| crystal | case | functional | remark | result |
|---|---|---|---|---|
| noncrystalline SiO2 surface with 4.1 OH per 100 Å² | etch step (*O)SiF3 + CH3F(g) → *OCH3 + SiF4(g) (CH3F breaking the last Si-O back bond; once the site has reacted with 2 HF), at the Si atom initially coordinated to three F at 1.56, 1.57 and 1.57 Å and one O at 1.60 Å, breaking the 1.60 Å bond, 1.45 nm² supercell | HSE06-D3(BJ)//r2SCAN+rVV10 with a CCSD(T) cluster correction | r2SCAN+rVV10 missed its lab check on barriers; one patch of a glass that a learned potential made; one site of one small amorphous model; the surface is metastable, as it has a lower form | activation barrier (from the adsorbed state) 2.46 eV; transition-state energy (relative to the separated reactants) 2.12 eV; reverse barrier (from the adsorbed products) 2.33 eV; overall barrier (largest rise from any state to a later one, desorption included) 2.46 eV |
| Si(100)-(2×1), with one F on each dimer atom | etch step (*O)(*Si)(*SiF)SiF + HF(g) → (*Si)(*SiF)SiF2···*OH (HF adding across the Si-O back bond; O inserted in one of its back bonds), 1.18 nm² cell | rev-vdW-DF2//r2SCAN+rVV10 | r2SCAN+rVV10 missed its lab check on barriers | activation barrier (from the adsorbed state) 1.05 eV; transition-state energy (relative to the separated reactants) 0.68 eV; reverse barrier 0.44 eV |
| beta-Si3N4 (0001) surface, 6.0 NH2/nm² + 6.0 NH/nm² | reaction N-Hf(NH2)2(NMe2)* + NH3 → N-Hf(NH2)3* + HNMe2 (co-reactant's ligand exchange; following N-H* + Hf(NMe2)4 → N-Hf(NMe2)3* + HNMe2 and then N-Hf(NMe2)3* + NH3 → N-Hf(NH2)(NMe2)2* + HNMe2 and then N-Hf(NH2)(NMe2)2* + NH3 → N-Hf(NH2)2(NMe2)* + HNMe2; the grafted Hf is bonded to one N, one NH and one NH2 of the surface), surface cell area 1.50 nm² | RPBE//r2SCAN+rVV10 | r2SCAN+rVV10 missed its lab check on barriers | activation barrier (from the adsorbed state) 0.74 eV; transition-state energy (relative to the separated reactants) 0.30 eV; reverse barrier (from the adsorbed products) 0.40 eV; overall barrier (largest rise from any state to a later one, desorption included) 0.74 eV |